First-principles data

When the reaction Ru(Me-amd)2(CO)2* → Ru(Me-amd)(CO)2* + Me-amd* on Ru(10-15) precovered with 1.8 Me-amd per nm² (1.69 nm² cell, Me-amd: N,N'-dimethylacetamidinate) is calculated with rev-vdW-DF2 (remark: this method missed its lab check on clean surfaces' barriers; the barrier may be far too high, as the path may not begin at the reactant's lowest pose; it binds differently on the clean surface), the energy of the transition state less that on the clean surface, both relative to the gas is 1.88 eV.